With HSE06 on r2SCAN geometries, we obtain for an In atom (neighbours O at 2.14, 2.16, 2.18, 2.22 and 2.31 Å; nearest metal Ga at 3.11 Å; 2.08 Å from the defect) at an O vacancy (charge +1; the missing O was bonded to 2 In and 1 Zn; nearest metals In at 2.1 Å, In at 2.1 Å, Zn at 2.7 Å, Zn at 3.6 Å and Zn at 3.7 Å) in a-InGaZnO4 at a low density of 5.53 g/cm³ (remark: not checked against measurements; a learned potential made the glass; it may ionize in a larger cell; this method's Ga and In couplings were 30 to 70% too small in two measured radicals; the isotropic part lacks core polarization; this form is never the stable one in HSE06) an isotropic hyperfine constant A_iso of ¹¹⁵In of 1607 MHz, a ¹¹⁵In A-tensor principal value (smallest by absolute value) of 1566 MHz, a principal value of A(¹¹⁵In) with the second-largest magnitude of 1568 MHz and a ¹¹⁵In A-tensor principal value (largest by absolute value) of 1688 MHz. Calculations on an In atom (neighbours O at 2.10, 2.11, 2.13, 2.26, 2.31 and 2.34 Å; nearest metal Ga at 3.09 Å; 4.88 Å from the defect) at an O vacancy (charge +1; the missing O was bonded to 3 Ga; nearest metals Ga at 1.9 Å, Ga at 2.0 Å, Ga at 2.5 Å, In at 3.2 Å and Ga at 3.3 Å) in amorphous In-Ga oxide (In:Ga = 1:2) with r2SCAN (remark: not checked against measurements; a learned potential made the glass; it may ionize in a larger cell; this method's Ga and In couplings were 30 to 70% too small in two measured radicals; the isotropic part lacks core polarization; this form is never the stable one in HSE06) yield an isotropic hyperfine constant A_iso of ¹¹⁵In of 104 MHz, a ¹¹⁵In A-tensor principal value (smallest by absolute value) of 102 MHz, a principal value of A(¹¹⁵In) with the second-largest magnitude of 103 MHz and a ¹¹⁵In A-tensor principal value (largest by absolute value) of 106 MHz. With HSE06 on r2SCAN geometries, we obtain for an In atom (neighbours O at 2.03, 2.05, 2.17, 2.21, 2.31 and 2.47 Å; nearest metal In at 3.07 Å; 4.82 Å from the defect) at an O vacancy (charge +1; the missing O was bonded to 2 In, 1 Ga and 1 Zn; nearest metals Ga at 2.0 Å, Zn at 2.5 Å, In at 2.7 Å, In at 3.1 Å and In at 3.6 Å) in a-In–Ga–Zn–O with cation ratio In:Ga:Zn = 3:2:1 (remark: not checked against measurements; a learned potential made the glass; it may ionize in a larger cell; this method's Ga and In couplings were 30 to 70% too small in two measured radicals; the isotropic part lacks core polarization; this form is never the stable one in HSE06) an isotropic hyperfine constant A_iso of ¹¹⁵In of 171 MHz, a ¹¹⁵In A-tensor principal value (smallest by absolute value) of 169 MHz, a principal value of A(¹¹⁵In) with the second-largest magnitude of 169 MHz and a ¹¹⁵In A-tensor principal value (largest by absolute value) of 176 MHz. With LAK on r2SCAN geometries, we obtain for an In atom (neighbours O at 2.12, 2.13, 2.13, 2.16 and 2.18 Å; nearest metal Zn at 3.13 Å; 4.85 Å from the defect) at an O vacancy (charge +1; the missing O was bonded to 3 In and 1 Zn; nearest metals Zn at 1.9 Å, In at 2.1 Å, In at 2.6 Å, In at 2.6 Å and In at 3.2 Å) in a-In–Ga–Zn–O with cation ratio In:Ga:Zn = 2:1:3 (remark: not checked against measurements; a learned potential made the glass; it may ionize in a larger cell; the isotropic part lacks core polarization; this form is never the stable one in HSE06) an isotropic hyperfine constant A_iso of ¹¹⁵In of 63.3 MHz, a ¹¹⁵In A-tensor principal value (smallest by absolute value) of 60.7 MHz, a principal value of A(¹¹⁵In) with the second-largest magnitude of 61.1 MHz and a ¹¹⁵In A-tensor principal value (largest by absolute value) of 68.2 MHz. Calculations on an In atom (neighbours O at 2.08, 2.11, 2.12, 2.16 and 2.18 Å; nearest metal In at 3.09 Å; 2.73 Å from the defect) at interstitial H (charge 0; as H on metal; nearest metals Zn at 1.7 Å, In at 2.7 Å, In at 2.7 Å, In at 2.8 Å and In at 3.0 Å) in a-In–Ga–Zn–O with cation ratio In:Ga:Zn = 4:1:1 with HSE06 on r2SCAN geometries (remark: a learned potential made the glass; this method's Ga and In couplings were 30 to 70% too small in two measured radicals; the isotropic part lacks core polarization; this form is never the stable one in HSE06) yield an isotropic hyperfine constant A_iso of ¹¹⁵In of -45.3 MHz, a ¹¹⁵In A-tensor principal value (smallest by absolute value) of -43.9 MHz, a principal value of A(¹¹⁵In) with the second-largest magnitude of -45.2 MHz and a ¹¹⁵In A-tensor principal value (largest by absolute value) of -46.7 MHz. With HSE06 on r2SCAN geometries, we obtain for an In atom (neighbours O at 2.07, 2.11, 2.12, 2.20 and 2.37 Å; nearest metal Zn at 3.02 Å; 2.43 Å from the defect) at an O vacancy (charge +1; the missing O was bonded to 4 In; nearest metals In at 1.9 Å, In at 2.2 Å, In at 2.3 Å, In at 2.4 Å and Ga at 3.4 Å) in amorphous In-Ga-Zn oxide (In:Ga:Zn = 3:1:2) (remark: not checked against measurements; a learned potential made the glass; it may ionize in a larger cell; this method's Ga and In couplings were 30 to 70% too small in two measured radicals; the isotropic part lacks core polarization) an isotropic hyperfine constant A_iso of ¹¹⁵In of 342 MHz, a ¹¹⁵In A-tensor principal value (smallest by absolute value) of 329 MHz, a principal value of A(¹¹⁵In) with the second-largest magnitude of 331 MHz and a ¹¹⁵In A-tensor principal value (largest by absolute value) of 366 MHz. With HSE06 on r2SCAN geometries, we obtain for an In atom (neighbours O at 2.12, 2.14, 2.15, 2.32, 2.40 and 2.45 Å; nearest metal Zn at 2.94 Å; 4.39 Å from the defect) at an O vacancy (charge +1; the missing O was bonded to 3 In; nearest metals In at 2.0 Å, In at 2.1 Å, In at 2.9 Å, In at 3.2 Å and In at 3.7 Å) in indium zinc oxide (amorphous, 2 In per 1 Zn) (remark: not checked against measurements; a learned potential made the glass; it may ionize in a larger cell; this method's Ga and In couplings were 30 to 70% too small in two measured radicals; the isotropic part lacks core polarization; this form is never the stable one in HSE06) an isotropic hyperfine constant A_iso of ¹¹⁵In of 136 MHz, a ¹¹⁵In A-tensor principal value (smallest by absolute value) of 134 MHz, a principal value of A(¹¹⁵In) with the second-largest magnitude of 135 MHz and a ¹¹⁵In A-tensor principal value (largest by absolute value) of 138 MHz. Calculations on an In atom (neighbours O at 2.07, 2.08, 2.15, 2.17 and 2.31 Å; nearest metal Zn at 2.92 Å; 3.84 Å from the defect) at an O vacancy (charge +1; the missing O was bonded to 2 In and 2 Zn; nearest metals In at 1.8 Å, In at 2.3 Å, Zn at 2.5 Å, Zn at 2.9 Å and Zn at 2.9 Å) in indium zinc oxide (amorphous, 1 In per 3 Zn) with HSE06 on r2SCAN geometries (remark: not checked against measurements; a learned potential made the glass; it may ionize in a larger cell; this method's Ga and In couplings were 30 to 70% too small in two measured radicals; the isotropic part lacks core polarization; this form is never the stable one in HSE06) yield an isotropic hyperfine constant A_iso of ¹¹⁵In of 104 MHz, a ¹¹⁵In A-tensor principal value (smallest by absolute value) of 103 MHz, a principal value of A(¹¹⁵In) with the second-largest magnitude of 103 MHz and a ¹¹⁵In A-tensor principal value (largest by absolute value) of 106 MHz. With HSE06 on r2SCAN geometries, we obtain for an In atom (neighbours O at 2.09, 2.10, 2.16, 2.17 and 2.17 Å; nearest metal In at 3.22 Å; 2.23 Å from the defect) at an O vacancy (charge +1; the missing O was bonded to 2 In and 1 Ga; nearest metals Ga at 1.9 Å, In at 2.2 Å, In at 2.6 Å, In at 3.5 Å and In at 3.7 Å) in a-In–Ga–Zn–O with cation ratio In:Ga:Zn = 3:1:1 (remark: not checked against measurements; a learned potential made the glass; it may ionize in a larger cell; this method's Ga and In couplings were 30 to 70% too small in two measured radicals; the isotropic part lacks core polarization; this form is never the stable one in HSE06) an isotropic hyperfine constant A_iso of ¹¹⁵In of 251 MHz, a ¹¹⁵In A-tensor principal value (smallest by absolute value) of 241 MHz, a principal value of A(¹¹⁵In) with the second-largest magnitude of 242 MHz and a ¹¹⁵In A-tensor principal value (largest by absolute value) of 270 MHz. Calculations on an In atom (neighbours O at 2.06, 2.08, 2.15, 2.31 and 2.35 Å; nearest metal Zn at 2.94 Å; 5.23 Å from the defect) at an O vacancy (charge +1; the missing O was bonded to 2 In and 3 Zn; nearest metals Zn at 1.9 Å, In at 2.2 Å, Zn at 2.4 Å, Zn at 2.6 Å and In at 2.6 Å) in indium zinc oxide (amorphous, 1 In per 1 Zn) with HSE06 on r2SCAN geometries (remark: not checked against measurements; a learned potential made the glass; it may ionize in a larger cell; this method's Ga and In couplings were 30 to 70% too small in two measured radicals; the isotropic part lacks core polarization; this form is never the stable one in HSE06) yield an isotropic hyperfine constant A_iso of ¹¹⁵In of 71.4 MHz, a ¹¹⁵In A-tensor principal value (smallest by absolute value) of 70.3 MHz, a principal value of A(¹¹⁵In) with the second-largest magnitude of 70.7 MHz and a ¹¹⁵In A-tensor principal value (largest by absolute value) of 73.3 MHz. Calculations on an In atom (neighbours O at 2.11, 2.12, 2.14, 2.15 and 2.28 Å; nearest metal Ga at 3.15 Å; 4.41 Å from the defect) at an O vacancy (charge +1; the missing O was bonded to 1 In and 2 Ga; nearest metals Ga at 1.9 Å, Ga at 2.0 Å, In at 2.5 Å, In at 2.9 Å and Ga at 3.2 Å) in indium gallium oxide (amorphous, 1 In per 1 Ga) with LAK on r2SCAN geometries (remark: not checked against measurements; a learned potential made the glass; it may ionize in a larger cell; the isotropic part lacks core polarization; this form is never the stable one in HSE06) yield an isotropic hyperfine constant A_iso of ¹¹⁵In of 123 MHz, a ¹¹⁵In A-tensor principal value (smallest by absolute value) of 119 MHz, a principal value of A(¹¹⁵In) with the second-largest magnitude of 120 MHz and a ¹¹⁵In A-tensor principal value (largest by absolute value) of 129 MHz. With r2SCAN, we obtain for an In atom (neighbours O at 2.07, 2.12, 2.20, 2.25, 2.39 and 2.57 Å; nearest metal Zn at 3.11 Å; 3.91 Å from the defect) at an O vacancy holding two H (charge +1; as two H on metals; the missing O was bonded to 2 In and 2 Zn; nearest metals Zn at 2.0 Å, In at 2.0 Å, Zn at 2.2 Å, In at 2.9 Å and Ga at 3.0 Å) in amorphous In-Ga-Zn oxide (In:Ga:Zn = 1:1:4) (remark: a learned potential made the glass; the structure isn't a minimum in HSE06; this method's Ga and In couplings were 30 to 70% too small in two measured radicals; the isotropic part lacks core polarization; this form is never the stable one in HSE06) an isotropic hyperfine constant A_iso of ¹¹⁵In of -42.0 MHz, a ¹¹⁵In A-tensor principal value (smallest by absolute value) of -40.7 MHz, a principal value of A(¹¹⁵In) with the second-largest magnitude of -42.2 MHz and a ¹¹⁵In A-tensor principal value (largest by absolute value) of -43.0 MHz. Calculations on an In atom (neighbours O at 2.03, 2.13, 2.22, 2.23, 2.28 and 2.31 Å; nearest metal Zn at 3.14 Å; 4.95 Å from the defect) at an O vacancy holding one H (charge 0; as H on metal; the missing O was bonded to 3 In and 1 Zn; nearest metals Zn at 1.9 Å, In at 2.2 Å, In at 2.8 Å, In at 3.4 Å and Zn at 3.8 Å) in a-In–Ga–Zn–O with cation ratio In:Ga:Zn = 1:1:2 with HSE06 on r2SCAN geometries (remark: not checked against measurements; a learned potential made the glass; this method's Ga and In couplings were 30 to 70% too small in two measured radicals; the isotropic part lacks core polarization; this form is never the stable one in HSE06) yield an isotropic hyperfine constant A_iso of ¹¹⁵In of 38.6 MHz, a ¹¹⁵In A-tensor principal value (smallest by absolute value) of 36.8 MHz, a principal value of A(¹¹⁵In) with the second-largest magnitude of 37.1 MHz and a ¹¹⁵In A-tensor principal value (largest by absolute value) of 41.9 MHz. Calculations on an In atom (neighbours O at 2.09, 2.14, 2.15, 2.17, 2.21 and 2.27 Å; nearest metal Ga at 3.00 Å; 5.32 Å from the defect) at an O vacancy holding one H (charge 0; as H on metal; the missing O was bonded to 2 Ga and 1 Zn; nearest metals Ga at 1.8 Å, Ga at 2.0 Å, Zn at 2.1 Å, Ga at 2.9 Å and Ga at 3.6 Å) in a-In–Ga–Zn–O with cation ratio In:Ga:Zn = 1:4:1 with HSE06 on r2SCAN geometries (remark: not checked against measurements; a learned potential made the glass; it may ionize in a larger cell; this method's Ga and In couplings were 30 to 70% too small in two measured radicals; the isotropic part lacks core polarization; this form is never the stable one in HSE06) yield an isotropic hyperfine constant A_iso of ¹¹⁵In of 120 MHz, a ¹¹⁵In A-tensor principal value (smallest by absolute value) of 118 MHz, a principal value of A(¹¹⁵In) with the second-largest magnitude of 118 MHz and a ¹¹⁵In A-tensor principal value (largest by absolute value) of 124 MHz. With r2SCAN, we obtain for an In atom (neighbours O at 2.04, 2.08, 2.08, 2.24 and 2.25 Å; nearest metal Ga at 3.06 Å; 5.02 Å from the defect) at an O vacancy (charge +1; the missing O was bonded to 3 Ga; nearest metals Ga at 1.7 Å, Ga at 1.8 Å, Ga at 1.9 Å, Zn at 3.5 Å and Zn at 3.5 Å) in a-In–Ga–Zn–O with cation ratio In:Ga:Zn = 1:3:2 (remark: not checked against measurements; a learned potential made the glass; this method's Ga and In couplings were 30 to 70% too small in two measured radicals; the isotropic part lacks core polarization; this form is never the stable one in HSE06) an isotropic hyperfine constant A_iso of ¹¹⁵In of 73.1 MHz, a ¹¹⁵In A-tensor principal value (smallest by absolute value) of 70.5 MHz, a principal value of A(¹¹⁵In) with the second-largest magnitude of 71.1 MHz and a ¹¹⁵In A-tensor principal value (largest by absolute value) of 77.7 MHz. With HSE06 on r2SCAN geometries, we obtain for an In atom (neighbours O at 2.04, 2.04, 2.05 and 2.07 Å; nearest metal Zn at 3.21 Å; 3.02 Å from the defect) at an O vacancy (charge +1; the missing O was bonded to 2 In and 1 Ga; nearest metals In at 2.3 Å, In at 2.4 Å, Ga at 2.9 Å, In at 3.0 Å and Zn at 3.4 Å) in a-In–Ga–Zn–O with cation ratio In:Ga:Zn = 2:3:1 (remark: not checked against measurements; a learned potential made the glass; it may ionize in a larger cell; this method's Ga and In couplings were 30 to 70% too small in two measured radicals; the isotropic part lacks core polarization; this form is never the stable one in HSE06) an isotropic hyperfine constant A_iso of ¹¹⁵In of 165 MHz, a ¹¹⁵In A-tensor principal value (smallest by absolute value) of 163 MHz, a principal value of A(¹¹⁵In) with the second-largest magnitude of 164 MHz and a ¹¹⁵In A-tensor principal value (largest by absolute value) of 168 MHz. Calculations on an In atom (neighbours O at 2.08, 2.13, 2.25 and 2.35 Å; nearest metal Zn at 3.19 Å; 2.1 Å from the defect) with the most spin in its sphere at an O vacancy (charge +1; the missing O was bonded to 3 In; nearest metals In at 2.1 Å, In at 2.2 Å, In at 2.6 Å, In at 3.3 Å and Zn at 3.5 Å) in amorphous In-Ga-Zn oxide (In:Ga:Zn = 2:1:2) with HSE06 on r2SCAN geometries (remark: not checked against measurements; a learned potential made the glass; this method's Ga and In couplings were 30 to 70% too small in two measured radicals; the isotropic part lacks core polarization; this form is never the stable one in HSE06) yield an isotropic hyperfine constant A_iso of ¹¹⁵In of 3271 MHz, a ¹¹⁵In A-tensor principal value (smallest by absolute value) of 3182 MHz, a principal value of A(¹¹⁵In) with the second-largest magnitude of 3183 MHz and a ¹¹⁵In A-tensor principal value (largest by absolute value) of 3447 MHz. With LAK on r2SCAN geometries, we obtain for an In atom (neighbours O at 2.05, 2.13, 2.16, 2.19 and 2.22 Å; nearest metal Zn at 3.05 Å; 3.3 Å from the defect) at interstitial H (charge 0; as H on metal; nearest metals Zn at 1.7 Å, In at 2.2 Å, Zn at 2.3 Å, Zn at 2.7 Å and In at 3.2 Å) in amorphous In-Zn oxide (In:Zn = 1:2) (remark: a learned potential made the glass; the structure isn't a minimum in HSE06; the isotropic part lacks core polarization; this form is never the stable one in HSE06) an isotropic hyperfine constant A_iso of ¹¹⁵In of -38.3 MHz, a ¹¹⁵In A-tensor principal value (smallest by absolute value) of -36.6 MHz, a principal value of A(¹¹⁵In) with the second-largest magnitude of -38.1 MHz and a ¹¹⁵In A-tensor principal value (largest by absolute value) of -40.0 MHz. Calculations on an In atom (neighbours O at 2.12, 2.12, 2.13, 2.21 and 2.21 Å; nearest metal In at 3.15 Å; 2.12 Å from the defect) at an O vacancy (charge +1; the missing O was bonded to 2 In and 1 Ga; nearest metals In at 1.8 Å, In at 2.1 Å, Ga at 2.6 Å, Ga at 3.2 Å and Ga at 3.4 Å) in indium gallium oxide (amorphous, 2 In per 1 Ga) with r2SCAN (remark: not checked against measurements; a learned potential made the glass; this method's Ga and In couplings were 30 to 70% too small in two measured radicals; the isotropic part lacks core polarization; this form is never the stable one in HSE06) yield an isotropic hyperfine constant A_iso of ¹¹⁵In of 411 MHz, a ¹¹⁵In A-tensor principal value (smallest by absolute value) of 378 MHz, a principal value of A(¹¹⁵In) with the second-largest magnitude of 382 MHz and a ¹¹⁵In A-tensor principal value (largest by absolute value) of 473 MHz. Calculations on an In atom (neighbours O at 2.09, 2.10, 2.20 and 2.25 Å; nearest metal In at 3.17 Å; 2.09 Å from the defect) with the most spin in its sphere at an O vacancy (charge +1; the missing O was bonded to 3 In; nearest metals In at 2.1 Å, In at 2.5 Å, In at 2.6 Å, In at 3.1 Å and In at 3.3 Å) in indium zinc oxide (amorphous, 5 In per 1 Zn) with r2SCAN (remark: not checked against measurements; a learned potential made the glass; it may ionize in a larger cell; this method's Ga and In couplings were 30 to 70% too small in two measured radicals; the isotropic part lacks core polarization; this form is never the stable one in HSE06) yield an isotropic hyperfine constant A_iso of ¹¹⁵In of 3430 MHz, a ¹¹⁵In A-tensor principal value (smallest by absolute value) of 3374 MHz, a principal value of A(¹¹⁵In) with the second-largest magnitude of 3381 MHz and a ¹¹⁵In A-tensor principal value (largest by absolute value) of 3535 MHz. Calculations on an In atom (neighbours O at 2.09, 2.18, 2.20, 2.22 and 2.23 Å; nearest metal Ga at 3.26 Å; 2.3 Å from the defect) at an O vacancy (charge +1; the missing O was bonded to 2 In and 1 Ga; nearest metals Ga at 1.9 Å, In at 2.2 Å, In at 2.3 Å, Zn at 2.9 Å and In at 3.7 Å) in a-In–Ga–Zn–O with cation ratio In:Ga:Zn = 1:2:1 with r2SCAN (remark: not checked against measurements; a learned potential made the glass; this method's Ga and In couplings were 30 to 70% too small in two measured radicals; the isotropic part lacks core polarization; this form is never the stable one in HSE06) yield an isotropic hyperfine constant A_iso of ¹¹⁵In of 188 MHz, a ¹¹⁵In A-tensor principal value (smallest by absolute value) of 178 MHz, a principal value of A(¹¹⁵In) with the second-largest magnitude of 178 MHz and a ¹¹⁵In A-tensor principal value (largest by absolute value) of 208 MHz. With r2SCAN, we obtain for an In atom (neighbours O at 2.13, 2.16, 2.17, 2.17 and 2.26 Å; nearest metal Zn at 2.91 Å; 2.03 Å from the defect) at an O vacancy (charge +1; the missing O was bonded to 1 In and 2 Ga; nearest metals Ga at 1.8 Å, In at 2.0 Å, Ga at 2.2 Å, Zn at 3.4 Å and In at 3.6 Å) in a-In–Ga–Zn–O with cation ratio In:Ga:Zn = 2:1:1 (remark: not checked against measurements; a learned potential made the glass; this method's Ga and In couplings were 30 to 70% too small in two measured radicals; the isotropic part lacks core polarization; this form is never the stable one in HSE06) an isotropic hyperfine constant A_iso of ¹¹⁵In of 782 MHz, a ¹¹⁵In A-tensor principal value (smallest by absolute value) of 744 MHz, a principal value of A(¹¹⁵In) with the second-largest magnitude of 751 MHz and a ¹¹⁵In A-tensor principal value (largest by absolute value) of 851 MHz. With LAK on r2SCAN geometries, we obtain for an In atom (neighbours O at 2.11, 2.13, 2.14, 2.14 and 2.33 Å; nearest metal Zn at 3.02 Å; 5.2 Å from the defect) at an O vacancy (charge +1; the missing O was bonded to 2 In and 1 Ga; nearest metals Ga at 1.6 Å, In at 2.0 Å, Zn at 3.2 Å, Zn at 3.3 Å and In at 3.3 Å) in a-In–Ga–Zn–O with cation ratio In:Ga:Zn = 5:1:6 (remark: not checked against measurements; a learned potential made the glass; the isotropic part lacks core polarization; this form is never the stable one in HSE06) an isotropic hyperfine constant A_iso of ¹¹⁵In of 17.6 MHz, a ¹¹⁵In A-tensor principal value (smallest by absolute value) of 15.0 MHz, a principal value of A(¹¹⁵In) with the second-largest magnitude of 15.4 MHz and a ¹¹⁵In A-tensor principal value (largest by absolute value) of 22.4 MHz. Calculations on an In atom (neighbours O at 2.03, 2.05, 2.10 and 2.12 Å; nearest metal In at 3.18 Å; 2.35 Å from the defect) at an O vacancy (charge +1; the missing O was bonded to 4 In; nearest metals In at 2.0 Å, In at 2.3 Å, In at 2.4 Å, In at 2.6 Å and In at 3.7 Å) in a-In–Ga–Zn–O with cation ratio In:Ga:Zn = 5:1:3 with LAK on r2SCAN geometries (remark: not checked against measurements; a learned potential made the glass; it may ionize in a larger cell; the isotropic part lacks core polarization; this form is never the stable one in HSE06) yield an isotropic hyperfine constant A_iso of ¹¹⁵In of 102 MHz, a ¹¹⁵In A-tensor principal value (smallest by absolute value) of 96.0 MHz, a principal value of A(¹¹⁵In) with the second-largest magnitude of 98.0 MHz and a ¹¹⁵In A-tensor principal value (largest by absolute value) of 114 MHz.